Calculated properties

DFT (PBE) predicts that Mn substituting for Zn in MgCdZnO3 (space group P3m1) (1 in 4) (remark: doubtful) has a ΔE$_{sub}$ of -0.03 eV.
MACE-MPA-0 (machine-learned potential) gives As substituting for Bi in K3BiO3 (space group P213) (1 in 4) a ΔE$_{sub}$ of -1.21 eV.
DFT (PBEsol) gives As substituting for P in cristobalite-type BPO4 (space group I-4) (1 in 5) a ΔE$_{sub}$ of 3.88 eV.
SevenNet-0 (machine-learned potential) predicts that Cl on the Se site (Cl$_{Se}$) in Zr$_{2}$As$_{3}$Se (space group P4mm, No. 99) (1 out of 4) has a ΔE$_{sub}$ of 0.04 eV.
DFT-LDA gives substitutional Ga (Ga$_{Sn}$) in α-Sn (1 out of 32) (remark: doubtful) a ΔE$_{sub}$ of -0.03 eV.
PET-OMat-S (machine-learned potential) gives Sn on the Si site (Sn$_{Si}$) in Zn$_{2}$SiO$_{4}$ phase II (1 out of 4) a ΔE$_{sub}$ of 4.52 eV.
LAK predicts that Sb on the Mg site (Sb$_{Mg}$) in Mg$_{2}$ZnO$_{3}$ (space group P-3m1, No. 164) (biaxially strained by +1.2% in the (0001) plane ({111} in cubic notation), substituted fraction 1/8) (remark: doubtful: it includes the strain energy of another functional's geometry) has a ΔE$_{sub}$ of 9.66 eV.
DFT (PBEsol) gives Al on the Hg site (Al$_{Hg}$) in Cs$_{2}$HgS$_{2}$ (space group P2$_{1}$/c, No. 14) (1 out of 6) a ΔE$_{sub}$ of 0.70 eV.